First-principles data

DFT (r2SCAN) run on In3S4 in Cmmm, orthorhombic finished: transport spin polarisation P_t (negative for minority spin) = 0.00 %, minimum plasma frequency over all directions = 3.84 eV, ω_p (maximum over directions) = 4.29 eV, ρ × λ = 31.7 10⁻¹⁶ Ω m², ρλ along the best axis = 29.3 10⁻¹⁶ Ω m², (ρλ)_max (worst axis) = 35.4 10⁻¹⁶ Ω m²
r2SCAN+rVV10 run on Nb2O3F3 in P-3m1 finished: transport spin polarisation P_t (negative for minority spin) = 40 %, root-mean-square band velocity at E_F = 3.57 10⁵ m/s, minimum plasma frequency over all directions = 1.80 eV, ρ × λ = 40.6 10⁻¹⁶ Ω m², ρλ along the best axis = 38.6 10⁻¹⁶ Ω m², (ρλ)_max (worst axis) = 45.5 10⁻¹⁶ Ω m²
DFT (r2SCAN) run on HfZr2C2 in R-3m, rhombohedral finished: transport spin polarisation P_t (negative for minority spin) = 0.00 %, minimum plasma frequency over all directions = 1.67 eV, ω_p (maximum over directions) = 2.92 eV, ρ × λ = 26.2 10⁻¹⁶ Ω m², ρλ along the best axis = 21.6 10⁻¹⁶ Ω m², (ρλ)_max (worst axis) = 45.8 10⁻¹⁶ Ω m²